Computed values

Compound & Symmetry & System & Functional & Calculated energy band gap [eV] \\
\hline
Ti$_{5}$Sb & Cmmm, No. 65 & - & optB88-vdW & 0.00 \\
Fe3Ir2Pt4Ni3 & P2/m & - & HSE06 & 0.00 \\
InAl3STe5 & Cm & on the lattice of InSb3STe5 & DD-r2SCANH & 1.62 \\
FePt3 & I4/mmm & -1.5% biaxial strain in the (001) plane & HSE12s & 0.00 \\
Al$_{2}$GeO & I-42d, No. 122 & - & HSE06 & 0.00 \\
Sr$_{3}$In$_{2}$O$_{4}$Te$_{2}$ & R-3m, No. 166 & with the lattice vectors of Sr$_{3}$Bi$_{2}$O$_{4}$Te$_{2}$ & rVV10 & 0.00 \\
NaO$_{4}$Cl & P4$_{2}$/nmc, No. 137 & - & PBE0@PBE & 7.88 \\
Cd$_{3}$Hg$_{2}$Se$_{5}$ & Imm2, No. 44 & - & HSE06 & 0.77 \\
Ti$_{2}$PtAl$_{3}$ & Cmmm, No. 65 & [100]–[010] shear strain: +3% & PBEsol & 0.00 \\
KLaZrSnO$_{6}$ & I-4, No. 82 & -2% (110) biaxial strain & HSE06@PBE & 6.32 \\
Sc4NiPt3Cu4Sn4 & P-43m & +3% biaxial strain in the (001) plane, other dimensions held & r²SCAN & 0.00 \\
Cd$_{5}$OTe$_{4}$ & I-4m2, No. 119 & - & PBEsol & 0.34 \\
HfV$_{2}$SnS$_{8}$ & P2/m, No. 10 & - & HISS & 0.00 \\
GaAs$_{5}$ & Cc, No. 9 & P = 6 GPa & LDA & 0.00 \\
W$_{2}$TiTe$_{6}$ & P-6m2, No. 187 & - & r²SCAN & 0.00 \\
RbNiO$_{6}$I & P312, No. 149 & P = 4.5 GPa & PBEsol & 1.28 \\
HfMnAg & I4mm & - & PBEsol+SOC & 0.00 \\
HfMn$_{2}$AsP & P4/nmm, No. 129 & - & r²SCAN & 0.00 \\
MgCdZn$_{2}$O$_{4}$ & Pm, No. 6 & +1% (010) biaxial strain & HSE06@PBE & 2.37 \\
AgPSe$_{2}$ & R-3m, No. 166 & - & WC & 0.00 \\
Mg2RhIn & Cmcm & +2.4% shear strain between [001] and [010] & r²SCAN & 0.00 \\
Fe$_{5}$Ni$_{4}$Si$_{3}$ & Imm2, No. 44 & - & r²SCAN & 0.00 \\
KInF$_{3}$ & R3, No. 146 & - & GW (G₀W₀@r2SCAN) & 6.23 \\
InNbS3 & P21/m & - & HSE06+D3(BJ) & 0.00 \\